Simulation summary

## α-Ga2O3 (R-3c) with H on 1.04% of the O sites (6.5×10²⁰ cm⁻³), periodic array of neutral dopants, at the undoped r2SCAN lattice, site symmetry 2
DFT (r2SCAN) results
remark: not checked against measurements
mean nearest-neighbor distance of H: 2.127 Å
shortest nearest-neighbor distance of H: 1.841 Å
longest nearest-neighbor distance of H: 2.413 Å
displacement of H from the lattice site: 0.28 Å
mean nearest-neighbor distance of the replaced atom in the undoped host: 1.999 Å

## MgZnO2 (Pmc21) with H on 1.56% of the O sites (6.6×10²⁰ cm⁻³), ordered alloy, periodic array of neutral dopants, site beside 2 Mg and 2 Zn, at the undoped r2SCAN lattice, site symmetry m
DFT (r2SCAN) results
remark: not checked against measurements; another form is close in energy, and other methods may prefer it
mean nearest-neighbor distance of H: 2.106 Å
shortest nearest-neighbor distance of H: 1.948 Å
longest nearest-neighbor distance of H: 2.299 Å
displacement of H from the lattice site: 0.15 Å
mean nearest-neighbor distance of the replaced atom in the undoped host: 1.977 Å
mean linear lattice strain if the cell were freed: 0.131 %